hybrid DFT (HSE06) gives Ti replacing Bi (Ti_{Bi}) in Bi4Ge3O12 (I-43d, no. 220) (1 in 8) an energy of substitution of -3.47 eV. hybrid DFT (HSE06) gives Si replacing As (Si_{As}) (next to 4 In) in In3AlP2As2 (P3m1, no. 156) (1 in 8) (remark: doubtful: it includes the strain energy of another functional's geometry) an energy of substitution of 1.83 eV.